Simulation summary

We ran r²SCAN+rVV10 on a surface O atom (bonded to Ga and 2 In; 3.2 Å below the adsorbate-free surface's top heavy atom) beside the adsorbed product of the step O-H* + O-ZnEt* → (O)2Zn* + C2H6 (earlier: ZnEt2 binds at O-H and loses Et as C2H6) on InGaZnO4 (amorphous, 6.9 surface OH per nm²) (areal coverage of 0.86 per square nanometer) (remark: one small patch, and a learned potential made the glass; the surface is metastable, as it has a lower form; the product may have lower forms) and found that its bond length O-Ga is 1.87 Å, its shortest bond length O-In is 2.16 Å and its longest bond length O-In is 2.36 Å.